Computed values

Compound	Symmetry	Method	Result
C₉H₁₆Cl₂NO₈Pr	P-1, #2	r²SCAN+rVV10	bulk over shear modulus 2.48; longitudinal sound speed 4.01 km/s; transverse sound speed 2.05 km/s; mean sound speed 2.30 km/s; Debye temperature 317 K; minimum lattice thermal conductivity 0.97 W/(m K)
Bi₂RuZr₃Y₃	P-62m, #189	r²SCAN+rVV10	nearest neighbours (Zr–Ru) 2.73 Å; nearest neighbours (Y–Bi) 3.20 Å
MnY₆Sb₂	P-62m, #189	r²SCAN+rVV10	net magnetic moment 0.1 μB per atom
Pd₂SrB₂C	I4/mmm, #139	r2SCAN meta-GGA	states at the Fermi level per eV per atom of its element (Sr 4d) 0.24; states at the Fermi level per eV per atom of its element (Pd 4d) 0.25; states at the Fermi level per eV per atom of its element (B 2p) 0.21; states at the Fermi level per eV per atom of its element (C 2p) 0.056
Nb₃HfC₂As₂	P3m1, #156	r2SCAN meta-GGA	bulk modulus 208 GPa
NiCu5Ga2	P4/mmm	r2SCAN meta-GGA	electrons per atom (filled shells, Ga 4p) 2.8; band centre from the Fermi level (filled shells, Ga 4p) -4.15 eV
Au₂Cu₄Sr₃	C2/m, #12	r2SCAN meta-GGA	formation energy -0.3 eV per atom
mitscherlichite (K₂CuCl₄·2H₂O)	-	r2SCAN meta-GGA	hole mass (in the ab plane) 3.2 m_e; hole mass (along c) 5.2 m_e
NbTa	Pm-3m, #221	r2SCAN meta-GGA	volume 18 Å³ per atom
Cs3Rb2VF9	P-1	r²SCAN+U shifted to the HSE06 gap	onset of direct absorption at 1 per μm 4.29 eV; theoretical onset above band gap 0.88 eV; onset of direct absorption at 10 per μm 6.66 eV; direct absorption at 589 nm 0.00 per μm; efficiency of an ideal solar cell 0.5 μm thick by direct absorption 0.0 %
Ga₅ZnAg₆	C2/m, #12	r2SCAN meta-GGA	resistivity times mean free path along worst axis 12.2 ×10⁻¹⁶ Ω m²
LaCoNi2	R3m	r2SCAN meta-GGA	formation energy -0.1 eV per atom
PuK₂Si₂O₆	R-3m, #166	r²SCAN shifted to the HSE06 gap	onset of direct absorption at 1 per μm 2.81 eV; theoretical onset above band gap 0.06 eV; onset of direct absorption at 10 per μm 3.33 eV; direct absorption at 589 nm 0.00 per μm; efficiency of an ideal solar cell 0.5 μm thick by direct absorption 6.7 %
triclinic N₂H₈Mo₄O₁₃	-	r²SCAN+rVV10	electron mass (at 10° from b) 6.3 m_e; electron mass (at 21° from [011]) 19 m_e
CrFe₂Se₄	P-1, #2	r2SCAN meta-GGA	elastic constant (C24) -7.9 GPa; elastic constant (C25) 2.9 GPa; elastic constant (C26) -9.2 GPa; elastic constant (C34) 0.2 GPa; elastic constant (C35) 15.5 GPa; elastic constant (C36) -0.3 GPa
Zr₂Sc₂Y	P4/mbm, #127	r2SCAN meta-GGA	formation energy 0.1 eV per atom
LaY5Ag4	P4/mmm	r2SCAN meta-GGA	field gradient Vzz (La) -8.39 ×10²¹ V/m²; field gradient's asymmetry (La) 0.00; quadrupole coupling size (La) 41.8 MHz; highest NQR line (La) 8.95 MHz
MnAgTlCl₄	P2₁/m, #11	r²SCAN+U+rVV10	mean spins with what they induce (Mn) 5 μB
Sc2Se	C2/m	r2SCAN meta-GGA	formation energy -1.1 eV per atom
ZnCu₅	C2/m, #12	r2SCAN meta-GGA	interband ε2 (0.5 eV) 16; interband ε2 (0.75 eV) 5.0; interband ε2 (1 eV) 2.8; interband ε2 (1.25 eV) 1.9; interband ε2 (1.5 eV) 1.4; interband ε2 (2 eV) 3.2
Hg₃CuS₄	Pmn2₁, #31	r2SCAN meta-GGA	plasma frequency 2.08 eV; rms Fermi velocity 2.97 ×10⁵ m/s; resistivity times mean free path 35.8 ×10⁻¹⁶ Ω m²; lowest plasma frequency 1.92 eV; highest plasma frequency 2.35 eV; resistivity times mean free path along best axis 28.9 ×10⁻¹⁶ Ω m²
PdPt2Sn4	C2/m	r2SCAN meta-GGA	states at the Fermi level 0.38 per eV per atom
Tl3WF6	C2/m	r²SCAN+U shifted to the HSE06 gap	refractive index at long wavelengths 1.91; electronic permittivity 3.63; refractive index at 589 nm 1.98; birefringence at long wavelengths 0.038; birefringence at 589 nm 0.073; onset of direct absorption at 1 per μm 2.13 eV
FeBi₂Ba₃O₉	P-3m1, #164	r²SCAN+U	resistivity times mean free path along worst axis 165 ×10⁻¹⁶ Ω m²